Relaxed structures from a DFT study of these cases:
- a 2-atom Ta cluster on α-cristobalite SiO2(101) with 2.4 OSiMe3 and 2.4 OH per nm²
- a single Ta adatom on α-cristobalite SiO2(101) with 2.4 OSiMe3 and 2.4 OH per nm²
- a 3-atom Ta cluster on α-cristobalite SiO2(101) with 2.4 OSiMe3 and 2.4 OH per nm²
- a 4-atom Ta cluster on α-cristobalite SiO2(101) with 2.4 OSiMe3 and 2.4 OH per nm²
- a 5-atom Ta cluster on α-cristobalite SiO2(101) with 2.4 OSiMe3 and 2.4 OH per nm²
- a 6-atom Ta cluster on α-cristobalite SiO2(101) with 2.4 OSiMe3 and 2.4 OH per nm²

They can include metastable forms and reference structures, such as a clean host or a free molecule. Learned potentials proposed many of the starting structures, and made any amorphous part.

A slab (C12H48O64Si36Ta5, net moment 1 μB), relaxed in PBEsol with the first 40 atoms held:
165
Lattice="12.8567 0 0 -2.0524 12.6918 0 0 0 30.6" pbc="T T F"
H 7.08 2.814 2
H 3.353 5.987 2
H -0.375 9.16 2
H 8.755 12.333 2
H 1.73 0.184 2.474
H 10.859 3.357 2.474
H 7.132 6.53 2.474
H 3.405 9.703 2.474
O 5.86 1.102 3.332
O 2.133 4.275 3.332
O 11.262 7.448 3.332
O 7.535 10.621 3.332
Si 6.589 2.542 3.355
Si 2.862 5.715 3.355
Si -0.866 8.888 3.355
Si 8.264 12.061 3.355
Si 2.254 0.294 3.843
O 9.266 0.518 3.774
Si 11.383 3.467 3.843
O 5.539 3.691 3.774
Si 7.656 6.64 3.843
O 1.812 6.864 3.774
Si 3.929 9.813 3.843
O 10.942 10.037 3.774
O 0 2.816 3.898
O 9.129 5.989 3.898
O 5.402 9.162 3.898
O 1.675 12.335 3.898
Si 5.232 0.017 4.345
O 2.383 1.84 4.29
Si 1.505 3.19 4.345
O 11.512 5.013 4.29
Si 10.634 6.363 4.345
O 7.785 8.186 4.29
Si 6.907 9.536 4.345
O 4.058 11.358 4.29
O 7.806 2.577 4.414
O 4.078 5.75 4.414
O 0.351 8.923 4.414
O 9.48 12.096 4.414
Si 10.77 11.242 4.837
Si 9.103 1.705 4.858
O 10.403 2.678 4.883
Si 5.387 4.898 4.863
O 6.687 5.857 4.875
Si 1.65 8.075 4.855
O 2.958 9.027 4.876
O -0.77 12.186 4.879
O 5.247 0.602 5.869
O 1.588 3.791 5.859
O 10.715 6.942 5.861
O 6.972 10.112 5.872
O 8.887 1.007 6.304
O 10.439 10.625 6.293
O 5.248 4.362 6.389
O 1.427 7.578 6.384
Si 5.028 0.232 7.43
Si 1.355 3.405 7.419
Si 10.513 6.569 7.426
Si 6.759 9.702 7.425
O -0.054 10.406 7.35
O 6.287 8.155 7.539
O 11.177 0.877 7.608
O 0.689 1.962 7.572
O 10.042 5.025 7.581
O 3.756 7.67 7.553
O 2.372 11.433 7.598
Si -1.603 10.777 7.672
Si 9.613 1.179 7.752
O 7.501 4.549 7.845
Si 2.175 7.769 7.813
Si 5.897 4.545 7.874
O 9.372 7.547 8.029
O 3.956 1.221 8.128
O 0.302 4.501 8.061
O 5.599 10.643 8.069
O 6.443 0.312 8.223
O -0.95 6.792 8.248
O 9.195 2.62 8.305
O 2.74 3.553 8.267
O 8.111 9.87 8.315
Si 1.209 10.585 8.328
O -1.627 12.264 8.303
Si 5.104 7.475 8.417
Si 8.954 4.194 8.47
Si 12.469 1.191 8.616
O 5.417 5.907 8.601
O 1.844 9.134 8.621
O 9.016 0.073 8.822
O 5.338 3.34 8.804
O 1.679 6.592 8.806
O 10.695 9.71 8.761
Si 3.886 2.619 8.942
H 12.171 3.521 8.872
Si 0.225 5.891 8.914
Si 9.289 8.908 8.914
Si 5.5 12.031 8.9
O 11.785 2.721 9.319
O 0.606 11.241 9.728
O 4.901 8.141 9.893
O 9.05 4.572 10.051
O 9.055 8.506 10.446
H 1.25 11.482 10.433
H 6.493 2.141 10.544
O 3.616 2.332 10.513
O -0.053 5.562 10.474
O 5.193 11.753 10.458
Ta -1.597 12.377 10.481
H 9.581 3.923 10.569
H 5.392 7.732 10.625
H 0.182 8.637 10.636
H 11.304 8.37 10.939
Ta 8.7 12.327 10.878
H 4.238 0.13 11.021
H 3.865 5.393 10.983
H 6.903 6.456 11.092
H 6.376 9.854 11.12
H 8.106 1.776 11.208
Ta 12.483 2.014 11.165
C 7.013 1.72 11.419
H 1.078 3.792 11.431
C -0.55 8.265 11.371
H 2.72 11.096 11.382
H 5.348 4.595 11.56
C 2.738 12.153 11.705
Si 4.552 12.622 11.74
C 4.288 4.78 11.795
Si -0.115 6.53 11.861
Si 8.278 8.389 11.905
Si 3.419 3.145 11.951
C 7.476 6.705 12.002
H 2.303 7.072 11.971
C 7.021 9.744 12.004
H 8.228 5.905 12.088
H -0.496 8.934 12.247
H 7.567 10.709 12.209
H 1.353 2.086 12.306
H 6.823 2.374 12.284
C 1.564 3.217 12.252
Ta 10.479 1.501 12.559
H 10.5 5.75 12.556
H 4.239 5.361 12.729
C 1.562 6.653 12.672
H 2.256 12.211 12.691
H 6.803 6.643 12.873
H 6.367 9.613 12.881
Ta 10.206 12.502 12.908
H 11.748 4.587 13.033
C 11.519 5.67 12.968
H 1.954 5.707 13.067
H 9.952 9.652 13.134
H 1.293 3.675 13.214
C 9.486 8.657 13.293
H 5.097 1.896 13.369
C 4.041 2.193 13.426
H 10.28 7.9 13.352
C 5.215 12.102 13.397
H 1.47 7.357 13.516
H 6.313 12.221 13.468
H 3.427 1.295 13.599
H 4.944 11.066 13.651
H 11.514 6.083 13.989
H 6.806 0.069 14.155
H 3.925 2.847 14.308
H 8.949 8.677 14.255

A slab (C12H48O64Si36Ta5, net moment 1 μB), relaxed in rev-vdW-DF2 with the first 40 atoms held:
165
Lattice="12.8567 0 0 -2.0524 12.6918 0 0 0 30.6" pbc="T T F"
H 7.08 2.814 2
H 3.353 5.987 2
H -0.375 9.16 2
H 8.755 12.333 2
H 1.73 0.184 2.474
H 10.859 3.357 2.474
H 7.132 6.53 2.474
H 3.405 9.703 2.474
O 5.86 1.102 3.332
O 2.133 4.275 3.332
O 11.262 7.448 3.332
O 7.535 10.621 3.332
Si 6.589 2.542 3.355
Si 2.862 5.715 3.355
Si -0.866 8.888 3.355
Si 8.264 12.061 3.355
Si 2.254 0.294 3.843
O 9.266 0.518 3.774
Si 11.383 3.467 3.843
O 5.539 3.691 3.774
Si 7.656 6.64 3.843
O 1.812 6.864 3.774
Si 3.929 9.813 3.843
O 10.942 10.037 3.774
O 0 2.816 3.898
O 9.129 5.989 3.898
O 5.402 9.162 3.898
O 1.675 12.335 3.898
Si 5.232 0.017 4.345
O 2.383 1.84 4.29
Si 1.505 3.19 4.345
O 11.512 5.013 4.29
Si 10.634 6.363 4.345
O 7.785 8.186 4.29
Si 6.907 9.536 4.345
O 4.058 11.358 4.29
O 7.806 2.577 4.414
O 4.078 5.75 4.414
O 0.351 8.923 4.414
O 9.48 12.096 4.414
Si 5.377 4.89 4.848
Si 10.78 11.239 4.849
Si 9.116 1.709 4.867
O 10.406 2.693 4.891
O 6.687 5.849 4.893
Si 1.648 8.062 4.855
O 2.96 9.022 4.894
O -0.76 12.185 4.889
O 5.231 0.676 5.847
O 6.92 10.199 5.837
O 1.539 3.773 5.869
O 10.638 7.005 5.862
O 9.03 1.02 6.338
O 5.17 4.25 6.321
O 1.436 7.443 6.34
O 10.553 10.563 6.3
O 5.829 8.288 7.229
Si 6.465 9.775 7.337
O 2.081 11.512 7.311
Si 4.824 0.294 7.375
Si 1.168 3.433 7.426
O 9.683 5.101 7.357
Si 10.28 6.61 7.405
O 0.548 1.957 7.551
O 7.446 3.724 7.624
Si 5.951 4.339 7.737
O 3.661 6.839 7.666
O -0.076 9.919 7.674
Si -1.547 10.655 7.728
Si 9.739 1.061 7.81
Si 2.198 7.535 7.771
O 11.253 0.523 7.938
O 0.117 4.567 7.944
O 5.354 10.784 7.953
O 3.757 1.316 8.058
O 9.141 7.585 8.068
Si 5.14 7.219 8.229
Si 1.383 10.371 8.218
O -1.243 12.175 8.19
O 6.144 0.341 8.319
O 9.732 2.628 8.304
Si 8.904 4.024 8.273
O 6.052 5.875 8.263
O 2.37 9.087 8.253
O 7.739 9.81 8.335
O 2.51 3.614 8.356
O 11.579 6.719 8.37
Si 12.675 1.007 8.736
O 8.775 0.216 8.804
O 5.134 3.462 8.816
O 10.353 9.846 8.773
Si 3.705 2.686 8.942
Si -0.021 5.84 8.931
O 1.326 6.763 8.888
Si 8.994 8.969 8.912
Si 5.313 12.115 8.889
H 11.061 2.712 9.425
O 11.955 2.403 9.697
O 5.069 7.9 9.711
O 8.863 4.606 9.799
O 1.132 10.967 9.763
H 4.75 7.33 10.432
H 1.903 11.075 10.352
Ta -0.77 12.321 10.363
H 6.642 2.256 10.46
O 3.557 2.436 10.543
H 8.52 4 10.478
O -0.2 5.443 10.495
H 3.058 5.583 10.452
O 8.809 8.847 10.535
O 5.02 11.78 10.451
H -0.285 8.512 10.622
H 7.055 6.262 10.673
H 4.779 5.168 10.755
H 10.891 7.973 10.769
H 8.299 1.758 10.962
C 3.775 5.22 11.204
H 5.828 9.467 11.228
Ta 9.897 11.309 11.225
H 4.213 0.244 11.349
C 7.243 1.829 11.277
C -1.018 8.054 11.306
Ta -0.124 1.484 11.41
H 0.876 3.652 11.608
C 7.405 6.504 11.684
Si 6.712 0.087 11.752
Si 3.344 3.499 11.814
H 8.232 5.825 11.928
Si -0.401 6.395 11.871
Si 7.932 8.285 11.886
H 3.8 5.927 12.047
H 7.198 2.499 12.149
H 1.886 7.334 12.113
H -1.163 8.766 12.136
C 6.492 9.431 12.098
H 2.693 11.38 12.105
C 2.843 12.476 12.08
H 6.893 10.441 12.265
C 1.571 3.304 12.397
H 6.588 6.31 12.4
H 10.306 5.331 12.48
H 1.478 2.209 12.682
C 1.196 6.789 12.775
Ta 11.246 0.314 13.04
C 11.294 5.414 12.958
H 5.904 9.151 12.989
Ta -1.34 12.013 13.003
H 4.583 0.142 13.071
H 5.503 3.24 13.061
H 11.665 4.385 13.104
H 1.727 5.94 13.219
C 4.435 3.122 13.284
H 1.344 3.862 13.316
C 5.532 12.345 13.347
H 6.632 12.312 13.255
H 9.875 7.732 13.377
C 9.033 8.435 13.385
H 9.428 9.463 13.493
H 0.923 7.476 13.595
H 4.266 2.117 13.694
H 5.201 11.386 13.769
H 11.161 5.87 13.95
H 7.338 0.446 14.073
H 4.181 3.846 14.076
H 8.421 8.223 14.279

A slab (C12H48O64Si36Ta6, net moment 2 μB), relaxed in r2SCAN+rVV10 with the first 40 atoms held:
166
Lattice="12.8567 0 0 -2.0524 12.6918 0 0 0 30.6" pbc="T T F"
H 7.08 2.814 2
H 3.353 5.987 2
H -0.375 9.16 2
H 8.755 12.333 2
H 1.73 0.184 2.474
H 10.859 3.357 2.474
H 7.132 6.53 2.474
H 3.405 9.703 2.474
O 5.86 1.102 3.332
O 2.133 4.275 3.332
O 11.262 7.448 3.332
O 7.535 10.621 3.332
Si 6.589 2.542 3.355
Si 2.862 5.715 3.355
Si -0.866 8.888 3.355
Si 8.264 12.061 3.355
Si 2.254 0.294 3.843
O 9.266 0.518 3.774
Si 11.383 3.467 3.843
O 5.539 3.691 3.774
Si 7.656 6.64 3.843
O 1.812 6.864 3.774
Si 3.929 9.813 3.843
O 10.942 10.037 3.774
O 0 2.816 3.898
O 9.129 5.989 3.898
O 5.402 9.162 3.898
O 1.675 12.335 3.898
Si 5.232 0.017 4.345
O 2.383 1.84 4.29
Si 1.505 3.19 4.345
O 11.512 5.013 4.29
Si 10.634 6.363 4.345
O 7.785 8.186 4.29
Si 6.907 9.536 4.345
O 4.058 11.358 4.29
O 7.806 2.577 4.414
O 4.078 5.75 4.414
O 0.351 8.923 4.414
O 9.48 12.096 4.414
Si 9.107 1.729 4.827
Si 5.373 4.891 4.848
Si 1.647 8.062 4.847
O 10.414 2.674 4.863
O 6.681 5.843 4.866
O 2.953 9.016 4.869
Si 10.773 11.236 4.855
O -0.769 12.178 4.867
O 5.324 0.627 5.843
O 1.637 3.794 5.834
O 10.683 6.987 5.844
O 6.856 10.132 5.855
O 8.891 1.152 6.305
O 5.148 4.296 6.33
O 1.419 7.468 6.33
O 10.515 10.674 6.35
O 0.453 1.872 7.162
O 9.438 5.13 7.163
O 2.084 11.418 7.166
Si 4.821 0.196 7.31
Si 1.114 3.343 7.288
Si 10.182 6.56 7.322
O 5.798 8.267 7.383
Si 6.44 9.75 7.375
O 11.055 0.637 7.734
O -0.015 4.406 7.72
O -0.192 10.14 7.717
O 3.688 1.233 7.806
Si 9.567 1.246 7.76
O 7.283 3.74 7.785
Si 5.785 4.34 7.814
O 3.546 6.934 7.805
Si 2.04 7.499 7.821
Si -1.698 10.721 7.833
O 9.126 7.636 7.897
O 5.374 10.796 8
Si 8.781 4.124 8.249
Si 1.314 10.431 8.176
Si 12.547 0.955 8.265
O 9.656 2.767 8.316
O 7.761 9.844 8.292
O 5.998 0.204 8.412
O 2.294 3.356 8.394
O 5.866 5.853 8.379
O 11.407 6.478 8.373
Si 5.027 7.244 8.383
O 2.082 9.035 8.366
O -1.594 12.23 8.411
O 8.635 0.368 8.711
Si 3.579 2.474 8.845
O 4.888 3.417 8.785
Si -0.156 5.604 8.796
O 1.135 6.578 8.782
O 10.309 9.8 8.85
Si 8.947 8.919 8.869
Si 5.285 12.127 8.918
O 12.567 1.686 9.71
O 8.835 4.793 9.731
O 1.331 11.142 9.676
H 12.356 2.626 9.773
H 1.047 12.062 9.798
H 8.304 5.581 9.885
O 5.007 7.839 9.878
O -0.298 4.873 10.224
O 3.425 1.839 10.315
O 8.552 8.417 10.338
H 4.183 8.055 10.362
O 5.274 11.886 10.515
H 8.152 2.425 10.553
H 10.387 0.748 10.72
H 6.5 1.971 10.964
H 10.441 6.883 10.957
H 8.193 11.728 11.095
H 3.196 4.758 11.22
C 7.536 1.945 11.313
C 9.966 0.04 11.432
H -0.872 7.655 11.4
Si 8.114 0.196 11.626
H 4.843 4.235 11.57
Ta 1.587 9.992 11.591
H 6.191 9.963 11.6
H 10.093 3.803 11.714
C 11.252 6.886 11.684
H 0.825 2.474 11.826
Si -0.773 5.244 11.778
Si 3.301 2.362 11.899
C 3.803 4.154 11.902
H 7.133 6.164 11.912
Si 8.135 8.391 11.936
H 5.714 8.298 12.061
H 7.604 2.559 12.215
C 6.43 9.114 12.247
H 1.41 0.897 12.349
H 11.486 2.902 12.332
H 1.496 5.994 12.301
H 10.313 9.518 12.262
H 10.463 0.211 12.391
C 1.572 1.977 12.443
C 10.977 3.868 12.353
H 8.839 5.994 12.364
H 4.67 0.393 12.467
C 7.955 6.619 12.477
H 10.858 7.171 12.662
H 3.737 4.612 12.892
C 0.739 5.417 12.866
C 9.408 9.405 12.872
C 4.462 1.355 12.97
Ta 3.812 9.522 12.957
H 9.034 10.406 13.097
H 5.419 1.834 13.177
H 1.202 4.479 13.166
H 6.396 9.406 13.306
C 5.633 12.336 13.35
H 10.644 4.042 13.38
Ta 1.775 8.045 13.447
H 4.613 11.91 13.438
H 1.404 2.241 13.49
H 7.653 6.595 13.528
Ta -0.12 9.658 13.676
H 6.338 11.595 13.731
H 0.442 5.954 13.783
H 9.674 8.928 13.822
Ta 1.871 11.187 13.799
H 3.977 1.167 13.941
H 7.726 0.496 14.035
Ta 2.631 9.381 15.387

A slab (C12H48O64Si36Ta6), relaxed in r2SCAN+rVV10 with the first 40 atoms held:
166
Lattice="12.8567 0 0 -2.0524 12.6918 0 0 0 30.6" pbc="T T F"
H 7.08 2.814 2
H 3.353 5.987 2
H -0.375 9.16 2
H 8.755 12.333 2
H 1.73 0.184 2.474
H 10.859 3.357 2.474
H 7.132 6.53 2.474
H 3.405 9.703 2.474
O 5.86 1.102 3.332
O 2.133 4.275 3.332
O 11.262 7.448 3.332
O 7.535 10.621 3.332
Si 6.589 2.542 3.355
Si 2.862 5.715 3.355
Si -0.866 8.888 3.355
Si 8.264 12.061 3.355
Si 2.254 0.294 3.843
O 9.266 0.518 3.774
Si 11.383 3.467 3.843
O 5.539 3.691 3.774
Si 7.656 6.64 3.843
O 1.812 6.864 3.774
Si 3.929 9.813 3.843
O 10.942 10.037 3.774
O 0 2.816 3.898
O 9.129 5.989 3.898
O 5.402 9.162 3.898
O 1.675 12.335 3.898
Si 5.232 0.017 4.345
O 2.383 1.84 4.29
Si 1.505 3.19 4.345
O 11.512 5.013 4.29
Si 10.634 6.363 4.345
O 7.785 8.186 4.29
Si 6.907 9.536 4.345
O 4.058 11.358 4.29
O 7.806 2.577 4.414
O 4.078 5.75 4.414
O 0.351 8.923 4.414
O 9.48 12.096 4.414
Si 9.107 1.728 4.827
Si 5.374 4.892 4.847
Si 1.646 8.062 4.848
O 10.414 2.674 4.864
O 6.681 5.843 4.865
O 2.952 9.016 4.869
Si 10.774 11.236 4.856
O -0.769 12.18 4.867
O 5.315 0.622 5.845
O 1.639 3.794 5.833
O 10.674 6.993 5.842
O 6.862 10.134 5.853
O 8.887 1.149 6.304
O 5.152 4.301 6.33
O 1.414 7.467 6.33
O 10.531 10.674 6.355
O 0.439 1.888 7.174
O 9.429 5.142 7.168
O 2.062 11.433 7.202
Si 4.806 0.209 7.315
Si 1.107 3.357 7.288
Si 10.169 6.574 7.321
O 5.768 8.279 7.369
Si 6.424 9.756 7.368
O 11.05 0.635 7.736
O -0.02 4.431 7.701
Si 9.564 1.249 7.758
O 3.68 1.258 7.801
O 7.281 3.749 7.796
Si 5.785 4.355 7.814
O 3.536 6.924 7.805
Si 2.034 7.502 7.822
O -0.196 10.139 7.774
Si -1.701 10.73 7.847
O 9.116 7.652 7.899
O 5.357 10.815 7.967
Si 1.315 10.432 8.216
Si 12.538 0.964 8.274
O 9.657 2.773 8.304
Si 8.781 4.13 8.253
O 7.731 9.844 8.307
O 5.99 0.225 8.411
O 2.283 3.375 8.398
O 5.867 5.869 8.377
O 11.398 6.499 8.368
Si 5.014 7.253 8.378
O 2.093 9.037 8.36
O -1.597 12.243 8.415
O 8.628 0.376 8.714
Si 3.572 2.495 8.844
O 4.882 3.437 8.782
Si -0.169 5.618 8.786
O 1.123 6.592 8.789
Si 8.929 8.931 8.877
O 10.283 9.822 8.856
Si 5.274 12.135 8.901
O 12.542 1.69 9.722
O 8.85 4.787 9.739
O 1.347 11.134 9.724
H 12.339 2.632 9.784
H 1.14 12.079 9.822
H 8.32 5.572 9.907
O 4.992 7.843 9.875
O -0.326 4.874 10.205
O 3.429 1.862 10.315
H 4.181 8.146 10.334
O 8.544 8.431 10.351
O 5.259 11.865 10.492
H 8.372 2.367 10.595
H 10.434 0.562 10.762
H 6.669 2.026 10.895
H 10.415 6.874 10.974
H 3.127 4.813 11.083
H 8.149 11.55 11.134
C 7.677 1.921 11.305
H 4.796 4.357 11.418
H -0.918 7.671 11.428
C 7.915 12.566 11.467
Si 8.124 0.134 11.616
H 6.157 9.928 11.589
C 11.228 6.88 11.699
Ta 1.594 10.086 11.709
H 0.851 2.441 11.84
H 10.118 3.791 11.765
C 3.767 4.263 11.779
Si -0.768 5.252 11.767
H 7.086 6.118 11.796
Si 3.333 2.453 11.881
Si 8.086 8.347 11.935
H 5.648 8.273 12.067
H 7.731 2.514 12.222
H 1.486 6.057 12.18
C 6.38 9.077 12.24
H 8.771 5.937 12.32
H 10.457 0.021 12.434
H 1.525 0.93 12.44
H 11.534 2.903 12.351
C 11.018 3.866 12.381
C 7.882 6.558 12.408
C 1.63 2.022 12.475
H 10.28 9.396 12.454
H 4.635 0.511 12.627
H 3.714 4.766 12.748
H 10.831 7.138 12.682
C 0.777 5.47 12.794
C 4.554 1.558 12.965
H 5.554 1.99 12.963
C 9.313 9.316 12.962
Ta 3.87 9.651 13.005
H 1.281 4.55 13.08
H 8.954 10.33 13.147
H 6.369 9.37 13.3
H 4.462 11.947 13.337
C 5.527 12.278 13.311
H 10.71 4.042 13.415
H 7.531 6.504 13.444
Ta 1.835 8.075 13.351
H 1.457 2.333 13.508
H 0.514 6.009 13.719
H 6.156 11.488 13.726
H 9.468 8.837 13.935
H 7.625 0.417 14.021
H 4.195 1.564 14.001
Ta 1.812 11.132 13.996
Ta -0.043 9.521 14.103
Ta 2.69 9.266 15.402

A slab (C12H48O64Si36Ta6, net moment 2 μB), relaxed in r2SCAN+rVV10 with the first 40 atoms held:
166
Lattice="12.8567 0 0 -2.0524 12.6918 0 0 0 30.6" pbc="T T F"
H 7.08 2.814 2
H 3.353 5.987 2
H -0.375 9.16 2
H 8.755 12.333 2
H 1.73 0.184 2.474
H 10.859 3.357 2.474
H 7.132 6.53 2.474
H 3.405 9.703 2.474
O 5.86 1.102 3.332
O 2.133 4.275 3.332
O 11.262 7.448 3.332
O 7.535 10.621 3.332
Si 6.589 2.542 3.355
Si 2.862 5.715 3.355
Si -0.866 8.888 3.355
Si 8.264 12.061 3.355
Si 2.254 0.294 3.843
O 9.266 0.518 3.774
Si 11.383 3.467 3.843
O 5.539 3.691 3.774
Si 7.656 6.64 3.843
O 1.812 6.864 3.774
Si 3.929 9.813 3.843
O 10.942 10.037 3.774
O 0 2.816 3.898
O 9.129 5.989 3.898
O 5.402 9.162 3.898
O 1.675 12.335 3.898
Si 5.232 0.017 4.345
O 2.383 1.84 4.29
Si 1.505 3.19 4.345
O 11.512 5.013 4.29
Si 10.634 6.363 4.345
O 7.785 8.186 4.29
Si 6.907 9.536 4.345
O 4.058 11.358 4.29
O 7.806 2.577 4.414
O 4.078 5.75 4.414
O 0.351 8.923 4.414
O 9.48 12.096 4.414
Si 9.109 1.729 4.826
Si 5.373 4.893 4.847
Si 1.646 8.059 4.848
Si 10.772 11.238 4.838
O 10.415 2.674 4.863
O 6.681 5.843 4.864
O 2.948 9.021 4.868
O -0.771 12.18 4.867
O 1.606 3.82 5.83
O 10.752 7.018 5.817
O 5.279 0.578 5.869
O 6.86 10.096 5.889
O 8.934 1.145 6.311
O 5.159 4.283 6.322
O 1.436 7.424 6.314
O 10.481 10.661 6.316
O 9.563 5.078 7.046
O 0.688 1.776 7.16
Si 1.222 3.296 7.304
Si 10.282 6.508 7.271
Si 4.922 0.174 7.394
Si 6.552 9.73 7.449
O -0.09 10.147 7.433
O 2.269 11.363 7.419
O 5.852 8.289 7.529
O 11.21 0.699 7.622
Si 9.71 1.267 7.715
O 7.369 3.747 7.663
O 3.629 6.92 7.714
Si -1.599 10.645 7.724
Si 5.864 4.336 7.775
Si 2.105 7.418 7.787
O 0.024 4.212 7.885
O 9.194 7.54 7.853
O 3.796 1.172 7.969
Si 12.699 0.889 8.219
Si 8.858 4.129 8.15
Si 1.312 10.337 8.205
O 5.574 10.806 8.186
O 6.229 0.295 8.342
O 9.741 2.782 8.283
O 2.461 3.387 8.329
O 11.521 6.411 8.299
O 7.929 9.775 8.304
O 5.942 5.835 8.355
O 2.04 8.927 8.382
O -1.519 12.127 8.385
Si 5.056 7.207 8.457
O 8.875 0.359 8.732
O 1.254 6.421 8.73
O 5.039 3.382 8.774
Si -0.086 5.527 8.823
Si 9.119 8.824 8.83
O 10.509 9.659 8.753
Si 3.695 2.5 8.897
Si 5.463 12.223 8.941
O 8.876 4.852 9.606
O -0.126 1.561 9.691
H 8.376 5.671 9.703
O 0.916 10.906 9.715
H 0.421 11.736 9.747
H -0.395 2.481 9.792
H 7.37 2.586 10.03
O 4.872 7.638 9.968
O -0.299 4.995 10.334
O 8.899 8.272 10.317
O 3.476 2.046 10.417
H 3.649 10.184 10.498
O 5.425 12.267 10.597
H 10.167 1.948 10.698
H 11.007 7.726 10.677
H -0.081 7.851 10.663
H 2.851 5.066 10.914
H 6.507 9.93 10.864
H 10.493 0.239 10.96
H 6.096 2.144 11.148
C 7.166 2.336 11.072
H 4.559 4.704 11.168
H 6.593 6.631 11.296
C -0.95 7.556 11.265
C 9.968 1.105 11.361
Ta 3.866 8.464 11.544
H 7.867 10.854 11.543
Si 8.138 0.844 11.559
C 3.56 4.599 11.605
H 7.415 3.213 11.674
H 9.824 4.832 11.696
Si -0.746 5.777 11.739
C 7.207 9.996 11.702
Ta 1.894 10.174 11.655
H 0.732 2.828 11.828
Si 8.204 8.442 11.819
Si 3.228 2.791 11.892
C 7.24 6.886 12.139
H -0.976 8.24 12.116
Ta 4.207 11.052 12.088
H 1.374 1.25 12.277
H 10.409 1.333 12.336
H 7.918 6.05 12.332
C 1.502 2.327 12.416
C 10.634 4.889 12.424
H 3.559 5.182 12.531
H 1.582 6.026 12.636
H 6.622 10.15 12.621
H 10.927 3.866 12.681
H 4.64 1.082 12.991
C 0.607 5.669 13.027
H 6.594 7.004 13.015
H 10.144 9.507 12.974
C 4.41 2.141 13.178
H 5.348 2.697 13.216
C 9.455 8.683 13.174
C 7.86 0.301 13.327
H 10.264 5.361 13.338
Ta 1.641 8.206 13.276
H 0.793 4.655 13.381
H 10.042 7.791 13.39
H 1.334 2.543 13.474
H 6.623 12.356 13.676
H 4.847 12.538 13.669
H 7.9 1.223 13.92
H 0.311 6.239 13.925
Ta 1.957 11.049 14.005
H 8.9 8.934 14.084
Ta 3.686 9.319 14.117
H 3.944 2.21 14.165
